{"compound": "an O vacancy with added H and OH near the interface of SiO2 on Si(001) (model 3)", "system": "5.6 Å into the amorphous SiO2 from interface 1", "method": "hybrid DFT (HSE06)", "remark": "one site in one model; a lower structure may be missing; not checked against measurements", "binding energy (positive if bound) relative to a free H atom and a free OH radical (charge 0 before and after) [eV]": 7.49, "binding energy (positive if bound) relative to a free H atom and a free OH radical (Fermi level at the VBM of Si) [eV]": 7.49, "binding energy (positive if bound) relative to a free H atom and a free OH radical (Fermi level at mid-gap of Si) [eV]": 7.49, "binding energy (positive if bound) relative to a free H atom and a free OH radical (Fermi level at the CBM of Si) [eV]": 7.49}
{"compound": "O vacancy with added H and OH near the interface of nitrided SiO2 on the polar faces of 4H-SiC", "system": "0.9 Å into the amorphous SiO2 from interface 1, the Si face, (0001), of 4H-SiC against nitrided SiO2", "method": "DFT (r2SCAN)", "remark": "one site in one model; a lower structure may be missing; its rebonding leaves an atom further out short of a bond; the defect moves or rebonds away from this site; not checked against measurements", "binding energy (positive if bound) relative to a free H atom and a free OH radical (charge +1 before and after) [eV]": 7.03}